We ran r²SCAN on monoclinic BaSr₂Cu₆Ga₃ (space group C2/m) and found that its mean interatomic distance between barium and its 14 nearest neighbouring atoms is 3.474 Å and its mean interatomic distance between strontium and its 14 nearest neighbouring atoms is 3.460 Å.

We ran GGA-PBEsol on monoclinic Ba₂SrPd₆Sn₃ (space group C2/m) and found that its mean interatomic distance between barium and its 14 nearest neighbouring atoms is 3.552 Å and its mean interatomic distance between strontium and its 14 nearest neighbouring atoms is 3.541 Å.